Computed values

Within PBEsol+D3, tetragonal LiInO$_{2}$ in P4/mmm, tetragonal (remark: doubtful: it includes the strain energy of another functional's geometry) is found to have a formation enthalpy of -1.45 eV atom⁻¹.
Within PBE, cubic Ba$_{2}$TiSnO$_{6}$ in Fm-3m, cubic is found to have a formation enthalpy of -2.64 eV atom⁻¹.
Within r2SCAN, Ga3AlP4 in R3m (remark: doubtful: it includes the strain energy of another functional's geometry) is found to have a formation enthalpy of -0.58 eV atom⁻¹.
Cs2CdNiF6 in P4/mmm was studied in PBE+U, where its formation enthalpy equals -2.64 eV atom⁻¹.
Within r2SCAN, cubic Sr$_{2}$ZrGeO$_{6}$ in Fm-3m, cubic is found to have a formation enthalpy of -3.06 eV atom⁻¹.
orthorhombic GeZr$_{2}$TiO$_{8}$ in Pmm2, orthorhombic was studied in LDA, where its formation enthalpy equals -3.16 eV atom⁻¹.
tetragonal SiPdGe in P4/nmm, tetragonal was studied in PW91, where its formation enthalpy equals 0.07 eV atom⁻¹.
rhombohedral CoNiSi$_{2}$Bi$_{2}$ in R3m, rhombohedral was studied in r2SCAN (remark: doubtful: it includes the strain energy of another functional's geometry), where its formation enthalpy equals 0.28 eV atom⁻¹.